| Crystal | Case | Functional | Remark | Result |
|---|---|---|---|---|
| reaction Rh(hfac)(CO)2* → Rh(hfac)(CO)* + CO* on Rh(111) precovered with 11.4 Al per nm² | 1.57 nm² cell, hfac: hexafluoroacetylacetonate | harmonic transition-state theory on r2SCAN+rVV10//rev-vdW-DF2 | the same calculation in rev-vdW-DF2 missed its lab check on clean surfaces' barriers; the surface itself rearranges; it may split as it lands; the layer has a lower arrangement that the search missed; the search may have missed a lower arrangement of the layer; the slab's lower magnetic state isn't used; may be too fast, as any rise to the separated fragments isn't counted | log10 kf(200 °C) in s⁻¹ 7.9; log10 kf(300 °C) in s⁻¹ 8.7; log10 kf(400 °C) in s⁻¹ 9.3 |
| the reaction IrCl3* → IrCl2* + Cl* on Ir(111) precovered with 7.8 Si per nm² | 1.03 nm² cell | harmonic transition-state theory on optB88-vdW//rev-vdW-DF2 | the same calculation in rev-vdW-DF2 missed its lab check on clean surfaces' barriers; the surface itself rearranges; a pose with a barely broken bond is lower; an adsorbed state may be short-lived; it may split as it lands; may be too fast, as any rise to the separated fragments isn't counted | log10 kf(200 °C) in s⁻¹ 11.6; log10 kf(300 °C) in s⁻¹ 11.8; log10 kf(400 °C) in s⁻¹ 12.0 |
| the reaction Mo(acac)3* → Mo(acac)2* + acac* on Mo(110) precovered with 4.6 CH3 per nm² | 1.75 nm² cell, acac: acetylacetonate | harmonic transition-state theory on rev-vdW-DF2 | this method missed its lab check on clean surfaces' barriers; may be too fast, as any rise to the separated fragments isn't counted | log10 kf(200 °C) in s⁻¹ -2.5; log10 kf(300 °C) in s⁻¹ 0.2; log10 kf(400 °C) in s⁻¹ 2.1 |
| surface reaction HCHO_ads → CH2_ads + O_ads on Ru(0001) with 5.9 × 10¹⁴ cm⁻² of preadsorbed Cl | 1.02 nm² cell | harmonic transition-state theory on rev-vdW-DF2 | this method missed its lab check on clean surfaces' barriers | log10 kf(200 °C) in s⁻¹ 3.4; log10 kf(300 °C) in s⁻¹ 5.1; log10 kf(400 °C) in s⁻¹ 6.4; lg(k_rev/s⁻¹) at 300 °C, site-normalised, unit coverages -3.4 |